transition-state theory on r2SCAN+rVV10 run on Si0.5Ge0.5(100), with OH on each dimer's Si and H on its Ge, on alternate sides of the row, HfCl4 adsorbed, 1.22 nm² cell, gas at 10 Pa (remark: not checked against measurements; one random arrangement of the alloy) finished: base-10 logarithm of the equilibrium fractional coverage of the intact adsorbate at 250 °C, without reactions = -2.4